DFT results

| Crystal | Symmetry | Case | Method | Remark | Result |
|---|---|---|---|---|---|
| Ni₂AuIn₄ | R3̄m, no. 166 | - | AM05 | - | energy of formation -0.13 eV/atom |
| ScTlSe₂O₈ | P3̄m1, no. 164 | - | DFT (LDA) | doubtful: it includes the strain energy of another functional's geometry | energy of formation -1.54 eV/atom |
| LaBiO₄ | C2/c, no. 15 | - | DFT-r2SCAN | doubtful | hole mass (harmonic mean over directions) 2.333 m_e |
| ordered TaSe₀.₇₅S₁.₂₅ | Cm, no. 8 | 58% unlike-species pairs, Cm ordering | rVV10 | - | computed band gap 0.00 eV |
| PtAg₃Cu₄ | Pmm2, no. 25 | ε_biax = +1.5% in the (100) plane, all other strains zero | DFT-r2SCAN | - | density of states within about 0.2 eV of the Fermi level 0.234 states/eV per atom; energy relative to the unstrained cell 5.403 meV/atom; mean in-plane stress, positive in tension 4.170 GPa |
| BaSrCaPbSe₄ | P1̄, no. 2 | atomic ordering with P1̄ symmetry | DFT-HSE06 | - | density 5.319 g/cm³; mean distance to the nearest neighbour 3.068 Å; lattice constant a 8.847 Å; lattice constant b 8.873 Å; lattice constant c 11.69 Å |
| YCu₂Sn₂ | P4/nmm, no. 129 | biaxially strained by +2% in the (001) plane | MACE-MPA-0 (machine-learned potential) | - | energy relative to the unstrained cell 4.181 meV/atom; mean in-plane stress, positive in tension 1.564 GPa |
| Zr₄NiGaN₂ | P6̄m2, no. 187 | biaxially strained by -1.5% in the (0001) plane | SOGGA | - | volume 14.8 Å³/atom |